Simulation summary

An oxygen self-interstitial in Pb4Zr3TiO12 (I4mm) was studied in r2SCAN, against HSE06's band edges, where its acceptor transition level relative to the valence band maximum equals 1.30 eV and its depth of the defect's deepest level from the nearer band edge equals 1.30 eV. Within r2SCAN+rVV10, against HSE06's band edges, gallium-site palladium in delta-GaSe is found to have an acceptor transition level relative to the valence band maximum of 0.35 eV and a depth of the defect's deepest level from the nearer band edge of 0.49 eV. Within r2SCAN, against HSE06's band edges, mercury-site gold in HgZn3S4 (Pmn21) is found to have an acceptor transition level relative to the valence band maximum of 0.97 eV and a depth of the defect's deepest level from the nearer band edge of 0.97 eV. Mercury-site sodium in HgBeTe2 (I-42d) was studied in a hydrogen-like model (on r2SCAN+rVV10's band mass) (remark: a hydrogen-like estimate), where its acceptor transition level relative to the valence band maximum equals 0.02 eV and its depth of the defect's deepest level from the nearer band edge equals 0.02 eV. Within r2SCAN+rVV10, against HSE06's band edges, a nitrogen interstitial in In2AlSb3 (I-4m2) is found to have an acceptor transition level relative to the valence band maximum of 0.27 eV and a depth of the defect's deepest level from the nearer band edge of 0.27 eV. Within r2SCAN, against HSE06's band edges, cadmium-site silver in BeCdSi2As4 (I-4) is found to have an acceptor transition level relative to the valence band maximum of 0.11 eV and a depth of the defect's deepest level from the nearer band edge of 0.11 eV. Within a hydrogen-like model (on r2SCAN's band mass), a bromine interstitial in skutterudite CoAs3 (Im-3) (remark: a hydrogen-like estimate) is found to have an acceptor transition level relative to the valence band maximum of 0.00 eV and a depth of the defect's deepest level from the nearer band edge of 0.00 eV. Silicon-site gallium in beta-Si3N4 (P63/m) was studied in r2SCAN, against HSE06's band edges, where its acceptor transition level relative to the valence band maximum equals 0.90 eV, its depth of the defect's deepest level from the nearer band edge equals 0.90 eV, its peak emission energy E_em of the defect equals 4.20 eV and its classical energy barrier to non-radiative capture at the defect equals 6.51 eV. Within a hydrogen-like model (on r2SCAN's band mass), a fluorine interstitial in Ga8SbAs7 (F-43m) (remark: a hydrogen-like estimate) is found to have an acceptor transition level relative to the valence band maximum of 0.03 eV and a depth of the defect's deepest level from the nearer band edge of 0.03 eV. Germanium-site ruthenium in BeGeAsP (Cc) was studied in r2SCAN, against HSE06's band edges, where its acceptor transition level relative to the valence band maximum equals 1.26 eV and its depth of the defect's deepest level from the nearer band edge equals 0.12 eV. Within a hydrogen-like model (on r2SCAN's band mass), tin-site aluminum in Cd2SnSiP4 (I-4) (remark: a hydrogen-like estimate) is found to have an acceptor transition level relative to the valence band maximum of 0.03 eV and a depth of the defect's deepest level from the nearer band edge of 0.03 eV. Magnesium-site silver in Mg2Si2As3P (C2) was studied in r2SCAN, against HSE06's band edges, where its acceptor transition level relative to the valence band maximum equals 0.70 eV, its depth of the defect's deepest level from the nearer band edge equals 0.70 eV, its peak emission energy E_em of the defect equals 1.02 eV and its classical energy barrier to non-radiative capture at the defect equals 2.21 eV. Within a hydrogen-like model (on r2SCAN+rVV10's band mass), tellurium-site bismuth in SnGeTe2 (Pm) (remark: a hydrogen-like estimate) is found to have an acceptor transition level relative to the valence band maximum of 0.00 eV and a depth of the defect's deepest level from the nearer band edge of 0.00 eV. Within r2SCAN, against HSE06's band edges, In on Si's site in 2H-SiC (P63mc) is found to have an acceptor transition level relative to the valence band maximum of 0.25 eV and a depth of the defect's deepest level from the nearer band edge of 0.25 eV. An oxygen self-interstitial in alpha-SnWO4 was studied in r2SCAN, against HSE06's band edges, where its acceptor transition level relative to the valence band maximum equals 1.55 eV and its depth of the defect's deepest level from the nearer band edge equals 0.54 eV. Within r2SCAN, against HSE06's band edges, gallium-site magnesium in monoclinic Ga2Se3 is found to have an acceptor transition level relative to the valence band maximum of 0.55 eV, a depth of the defect's deepest level from the nearer band edge of 0.55 eV, a peak emission energy E_em of the defect of 1.28 eV and a classical energy barrier to non-radiative capture at the defect of 1.49 eV.